monoclinic Sr3Ca3Pt3Ag2Au (C2, no. 5), biaxially strained by -1.2% in the (100) plane
functional: DFT (PBEsol)
volume: 25.0 Å^3/atom